Simulation summary

NbSeSH (R3m, No. 160) | rVV10 | theoretical bandgap: 1.4 eV
MoIrCuAl5 (P3m1, No. 156) | DFT-HSE06 (remark: doubtful: it includes the strain energy of another functional's geometry) | E_form: -0.4 eV/atom
Zr3Ti3Ir2 (R32, No. 155) | PBEsol+SOC | theoretical bandgap: 0.0 eV
FeCo4In5 (P4/mmm, No. 123) | PET-OMat-S (machine-learned potential) (remark: without LO-TO splitting) | highest-frequency Γ mode without LO–TO splitting: 200 cm⁻¹
MnHg3Se4 (P-43m, No. 215), spins alternating (111) planes | DFT-r2SCAN | theoretical bandgap: 0.0 eV
Ti2SeS (P-3m1, No. 164) | PBEsol+DMFT | largest persistent d-electron local moment in the paramagnet: 0.313 μB | largest equal-time local magnetic moment of any d shell: 1.651 μB | quasiparticle mass enhancement factor m*/m_b: 1.346
Mn3N (P6_322, No. 182), +1.6% biaxial strain in the (10-10) plane | DFT-HSE06 | theoretical bandgap: 0.0 eV
chalcopyrite CuInS2 (I-42d), at 1.5 GPa | DFT-HSE06 | volume change: -2.298 %
Ca8Bi3PO2 (Amm2, No. 38) | DFT-r2SCAN | E_form: -1.8 eV/atom
Fe3B (I-42m, No. 121), +3% biaxial strain in the (001) plane, other dimensions held | HISS | electronic density of states near the Fermi level (within about 0.4 eV): 0.236 states/eV per atom | degree of spin polarisation around E_F: -25.31 % | maximum local spin moment: 3.075 μB
TiAgZn2 (Fm-3m, No. 225) | vdW-DF-cx | volume: 15 Å³/atom
C4H6O (C2/c, No. 15) | vdW-DF-cx (remark: doubtful: it includes the strain energy of another functional's geometry) | E_form: -0.1 eV/atom